1. GeSi2 in I-4m2, -1% uniaxial strain along [001]: PBE calculated VBM–CBM gap 0.4 eV
2. magnesium metavanadate in Fm-3m: HSEsol calculated VBM–CBM gap 0.9 eV
3. WMo5C6 in Amm2, -1.5% uniaxial strain along [001]: PBEsol calculated VBM–CBM gap 0.0 eV
4. Sc2InGaO6 in P-3m1: r2SCAN calculated VBM–CBM gap 2.5 eV
5. barium aluminum niobate in Fm-3m: GW (G₀W₀@PBEsol) calculated VBM–CBM gap 4.6 eV
6. MgO in Fm-3m, -2.4% uniaxial strain along [111]: GW (G₀W₀@PBE) calculated VBM–CBM gap 7.7 eV; vs expt.: unstrained MgO (Fm-3m): band gap 7.8 eV (direct)
7. WMoSe2Te2 in P3m1: revTPSS calculated VBM–CBM gap 0.6 eV
8. Cd4SSe2Te in Pm, +1% biaxial strain in the (001) plane: HSE06@PBE calculated VBM–CBM gap 1.0 eV